| Compound | System | Functional | Remark | ΔE of dissociation at 0 K [eV] |
|---|---|---|---|---|
| gas-phase dissociation LaH(NMe2)2⁺ → LaH(NMe2) + NMe2⁺ (rearranged) | - | ωB97M-V//ωB97X-D3(BJ) | not checked against measurements | 2.49 |
| gas-phase dissociation V(NtBu)H3⁻ → V(NtBu)H2 + H⁻ | - | ωB97M-V//ωB97X-D3(BJ) | not checked against measurements; unsure, as CCSD(T) disagrees; the double hybrid and the other functionals disagree | 3.29 |
| gas-phase dissociation Cu(acac)(NMe3)⁺ → Cu(NMe3)⁺ + acac | acac: acetylacetonato | ωB97M-V//ωB97X-D3(BJ) | not checked against measurements; the double hybrid and the other functionals disagree | 3.21 |
| the gas-phase dissociation SiF2(NiPr2)⁺ → SiF2 + NiPr2⁺ (rearranged) | - | ωB97M-V//ωB97X-D3(BJ) | not checked against measurements; the ion is at best metastable | -0.17 |
| gas-phase dissociation V(SMe)4⁻ → V(SMe)3⁻ (rearranged) + SMe | - | ωB97M-V//ωB97X-D3(BJ) | not checked against measurements; far from the other functionals | 2.92 |
| gas-phase dissociation MgCp(CF3)⁻ → MgCp + CF3⁻ | - | ωB97M-V//ωB97X-D3(BJ) | not checked against measurements | 1.66 |
| gas-phase dissociation MoCl4(thf)2⁺ → MoCl3(thf)2⁺ + Cl | thf: tetrahydrofuran | ωB97M-V//ωB97X-D3(BJ) | not checked against measurements; far from the other functionals | 1.58 |